First-principles data

Task: estimate the HSE06 on r2SCAN geometries result for an O atom (bonded to 4 In; 2.63 Å from the defect) at an O vacancy (charge +2; the missing O was bonded to 3 In and 1 Zn; nearest metals In at 2.2 Å, In at 2.3 Å, Zn at 2.7 Å, In at 2.7 Å and In at 3.4 Å) in amorphous In-Zn oxide (In:Zn = 5:1) (remark: such values missed their lab check; a learned potential made the glass).
Answer: ¹⁷O quadrupole coupling constant (C_Q) -2.01 MHz

Q: What does LAK on r2SCAN geometries give for an O atom (bonded to 3 In; 3.13 Å from the defect) at interstitial H (charge -1; as a hydroxyl; nearest metals Ga at 2.5 Å, In at 2.7 Å, In at 2.9 Å, In at 2.9 Å and In at 2.9 Å) in amorphous multicomponent oxide with In, Ga and Zn cations in a mole ratio of 10:1:1 (remark: such values missed their lab check; a learned potential made the glass; metals trap two of the electrons, and in HSE06 such forms are almost never as stable as charge +1)?
A: The ¹⁷O quadrupole coupling constant (C_Q) is 4.21 MHz.

Q: What does r²SCAN give for an O atom (bonded to 4 Zn; to 5 Zn without the defect; 3.21 Å from the defect) at interstitial H (charge -1; as a hydroxyl; nearest metals Zn at 2.2 Å, Zn at 2.2 Å, Zn at 2.6 Å, In at 2.7 Å and In at 2.9 Å) in amorphous oxide of In and Zn in the atomic ratio 1:2 (remark: such values missed their lab check; a learned potential made the glass; it may ionize in a larger cell; metals trap two of the electrons, and in HSE06 such forms are almost never as stable as charge +1)?
A: The ¹⁷O quadrupole coupling constant (C_Q) is 2.51 MHz and the quadrupole asymmetry parameter η is 0.37.

Q: What does r²SCAN give for an O atom (bonded to 3 Ga; 2.61 Å from the defect) at an O vacancy holding one H (charge -1; as H on metal; the missing O was bonded to 1 Ga and 2 Zn; nearest metals Zn at 1.5 Å, Ga at 1.6 Å, Zn at 1.9 Å, Ga at 3.2 Å and Zn at 3.2 Å) in amorphous oxide of Ga and Zn in the atomic ratio 1:2 (remark: such values missed their lab check; a learned potential made the glass; metals trap two of the electrons, and in HSE06 such forms are almost never as stable as charge +1)?
A: The ¹⁷O quadrupole coupling constant (C_Q) is 5.04 MHz and the quadrupole asymmetry parameter η is 0.42.

Q: What does r²SCAN give for an O atom (bonded to 1 In and 2 Ga; 2.60 Å from the defect) at an O vacancy holding one H (charge -1; as H on metal; the missing O was bonded to 2 Ga and 1 Zn; nearest metals Zn at 1.6 Å, Ga at 1.7 Å, Ga at 1.9 Å, Ga at 3.2 Å and Ga at 3.2 Å) in amorphous multicomponent oxide with In, Ga and Zn cations in a mole ratio of 1:4:1 (remark: such values missed their lab check; a learned potential made the glass; metals trap two of the electrons, and in HSE06 such forms are almost never as stable as charge +1)?
A: The ¹⁷O quadrupole coupling constant (C_Q) is 2.84 MHz and the quadrupole asymmetry parameter η is 0.84.

Task: estimate the HSE06 on r2SCAN geometries result for an O atom (bonded to 2 In, 1 Ga and 1 Zn; 3.31 Å from the defect) at an O vacancy (charge +2; the missing O was bonded to 2 In, 1 Ga and 1 Zn; nearest metals Ga at 1.6 Å, Zn at 2.1 Å, In at 2.6 Å, In at 2.8 Å and Zn at 3.4 Å) in amorphous multicomponent oxide with In, Ga and Zn cations in a mole ratio of 2:1:2 (remark: such values missed their lab check; a learned potential made the glass).
Answer: ¹⁷O quadrupole coupling constant (C_Q) -3.66 MHz

Task: estimate the LAK on r2SCAN geometries result for an O atom (bonded to 2 In and 1 Ga; to 3 In and 1 Ga without the defect; 3.59 Å from the defect) at an O vacancy holding two H (charge +2; as one H on metal and a hydroxyl; the missing O was bonded to 1 Ga and 3 Zn; nearest metals Zn at 1.9 Å, Zn at 2.0 Å, Zn at 2.3 Å, Ga at 3.1 Å and Zn at 3.4 Å) in amorphous multicomponent oxide with In, Ga and Zn cations in a mole ratio of 2:1:3 (remark: such values missed their lab check; a learned potential made the glass; the sign means little, as η is near 1).
Answer: ¹⁷O quadrupole coupling constant (C_Q) 4.33 MHz

Q: What does r2SCAN with semicore states give for an O atom (bonded to 3 Ga at 1.83 to 2.00 Å) in amorphous oxide of In and Ga in the atomic ratio 1:5 (defect-free, quenched sample 6) (remark: such values missed their lab check; a learned potential made the glass)?
A: The ¹⁷O quadrupole coupling constant (C_Q) is 5.98 MHz.

Q: What does r²SCAN give for an O atom (neighbours Ga at 1.89 Å (which has 4 O), Zn at 1.97 Å (4 O), Zn at 2.06 Å (4 O), Zn at 2.08 Å (3 O); 2.61 Å from the defect) at an O vacancy holding one H (charge -1; as H on metal; the missing O was bonded to 2 Ga and 2 Zn; nearest metals Zn at 1.3 Å, Ga at 1.9 Å, Ga at 2.4 Å, Zn at 2.5 Å and Zn at 2.9 Å) in amorphous multicomponent oxide with In, Ga and Zn cations in a mole ratio of 1:1:4 (remark: such values missed their lab check; a learned potential made the glass; metals trap two of the electrons, and in HSE06 such forms are almost never as stable as charge +1)?
A: The ¹⁷O quadrupole coupling constant (C_Q) is 2.47 MHz and the quadrupole asymmetry parameter η is 0.51.

Q: What does r2SCAN with semicore states give for an O atom (bonded to 4 Zn at 1.88 to 2.02 Å) in amorphous Ga-Zn oxide (Ga:Zn = 1:1) (defect-free, quenched sample 5) (remark: such values missed their lab check; a learned potential made the glass)?
A: The ¹⁷O quadrupole coupling constant (C_Q) is 3.47 MHz.

Q: What does LAK on r2SCAN geometries give for an O atom (bonded to 3 In and 1 Zn; 3.87 Å from the defect) at interstitial H (charge -1; as a hydroxyl; nearest metals In at 2.5 Å, In at 2.6 Å, In at 2.6 Å, Ga at 2.7 Å and Zn at 3.0 Å) in amorphous multicomponent oxide with In, Ga and Zn cations in a mole ratio of 5:1:3 (remark: such values missed their lab check; a learned potential made the glass; it may ionize in a larger cell; metals trap two of the electrons, and in HSE06 such forms are almost never as stable as charge +1; the sign means little, as η is near 1)?
A: The ¹⁷O quadrupole coupling constant (C_Q) is -2.00 MHz.

Task: estimate the r2SCAN with semicore states result for an O atom (bonded to 3 In and 1 Zn at 2.00 to 2.28 Å) in amorphous In-Ga-Zn oxide (In:Ga:Zn = 2:1:1) (defect-free, quenched sample 8) (remark: such values missed their lab check; a learned potential made the glass).
Answer: ¹⁷O quadrupole coupling constant (C_Q) 2.71 MHz